gas-phase dissociation C6F14 → n-C3F7 + n-C3F7, parent molecule: perfluorohexane by PBE0-D3(BJ)//ωB97X-D3(BJ) (remark: not checked against measurements) => bond dissociation energy at 0 K 3.27 eV
bare TiN(100), ordered monolayer of the thiol C11H24S (R-SH → RS* + ½ H2, R = undecyl) by BEEF-vdW on rev-vdW-DF2 geometries (remark: this kind of calculation missed its lab check) => packing density with the lowest energy per molecule (out of 3.2, 3.74 and 4.48) 3.20 molecules/nm²
amorphous In-Ga-Zn oxide (In:Ga:Zn = 4:2:3), O atom (neighbours Ga at 1.84 Å (which has 4 O), Zn at 1.87 Å (4 O), In at 2.09 Å (6 O)), defect-free, quenched sample 2, 1 eV broadening, energy scale calibrated to ZnO's measured peak by r2SCAN with a full core hole (remark: not checked against measurements; a learned potential made the glass) => peak cross-section of the O K-edge absorption (1st of 2 peaks) 0.96 Mb, peak cross-section of the O K-edge absorption (2nd of 2 peaks) 0.95 Mb
α-cristobalite SiO2(101) slab bearing 4.9 single silanols (≡Si-OH) per square nanometer of surface, band of the skeletal bend at N bonded to two C and Hf (mixed with the skeletal bend at Hf bonded to three N and two O; the lower in wavenumber of 2 such; 2 modes per cell) at the reacting site after the step O-H* + Hf(NEtMe)4 → O-Hf(NEtMe)3* + HNEtMe, slab model with a cell area of 1.6 nm² by r2SCAN+rVV10 (remark: such values missed their lab check in r2SCAN+rVV10; the product may have lower forms; less sure, as it couples to atoms that were held) => harmonic wavenumber of the band's lowest mode 432 cm-1, harmonic wavenumber of the band's highest mode 438 cm-1
reaction H2O* + O* → 2 OH* on Sc/Si-terminated ScSi(010) (axes c < a < b) by r2SCAN+rVV10//rev-vdW-DF2 (remark: not checked against measurements; the program warned about an electronic state) => reaction energy (each species adsorbed separately) -1.31 eV
isolated neutral C–Os diatomic system, lowest electronic state found, positive when Os carries the partial positive charge by scalar-relativistic r2SCAN => dipole moment (0.5 Å apart) -2.85 D, dipole moment (0.6 Å apart) -2.52 D, dipole moment (0.7 Å apart) -1.42 D, dipole moment (0.8 Å apart) 0.46 D, dipole moment (0.9 Å apart) 1.46 D, dipole moment (1 Å apart) 1.91 D
reaction MoCp(CO)2(NO)* → MoCp(CO)2* + NO* on Mo(110) precovered with 1.1 (Cp) per nm², periodic surface cell of 1.75 square nanometres by harmonic transition-state theory on r2SCAN+rVV10//rev-vdW-DF2 (remark: the same calculation in rev-vdW-DF2 missed its lab check on clean surfaces' barriers; it may split as it lands; only an estimate, as no saddle converged; may be too fast, as any rise to the separated fragments isn't counted) => log10 of the forward rate constant in s⁻¹ (200 °C) 7.6, log10 of the forward rate constant in s⁻¹ (300 °C) 8.6, log10 of the forward rate constant in s⁻¹ (400 °C) 9.3
CH3CH(CH3)CH(CH3)CH3 adspecies on the Al termination of RuAl(100) by rev-vdW-DF2 (remark: this method missed its lab check) => adsorption energy (negative if bound) -0.50 eV, formation energy (against CH4(g) and H2(g)) 2.67 eV
isolated neutral Sn–Ba diatomic system, pair energy minus the sum of the isolated-atom energies, lowest state found by scalar-relativistic r2SCAN (remark: not checked against measurements) => interaction energy (1.4 Å apart) 67.83 eV, interaction energy (1.5 Å apart) 47.42 eV, interaction energy (1.6 Å apart) 32.95 eV, interaction energy (1.8 Å apart) 15.38 eV, interaction energy (2 Å apart) 6.594 eV, interaction energy (2.2 Å apart) 2.290 eV
reaction Ni(tmeda)Cl2(g) + Si3H8(g) → NiSi2(s) + tmeda(g) + SiCl2(g) + 4 H2(g), tmeda: tetramethylethylenediamine by ωB97M(2) with measured sublimation enthalpies and rev-vdW-DF2's formation energy of the solid (remark: the same calculation in ωB97M-V missed its lab check) => reaction enthalpy at 298 K -0.34 eV
Pca2₁ Hf0.5Zr0.5O2 with 6.25% Al on cation sites, compensated by vacancies on 1.56% of O sites, in-plane cell vectors of the polar phase's (001) plane scaled by 0% biaxial strain, own orientation of lowest energy, one special quasi-random Hf15Zr15Al2O63 cell by LDA (remark: not checked against measurements) => energy relative to the polar Pca21 film 0.0 meV per formula unit
Si, substitutional erbium (Er_Si), defect charge +1, Er in a relaxed off-site position, scattering by free carriers excluded, 1e20 defects per cm³, at 300 K within the RTA by r2SCAN + T-matrix and Boltzmann transport (remark: this method missed its lab check on dopants that give free carriers; rough, as its electronic state depends on the k-points; sensitive to a small gap between the defect's levels) => phonon frequency (below which 50% of the heat is carried) 2.7 THz, phonon mean free path (below which 50% of the heat is carried) 80 nm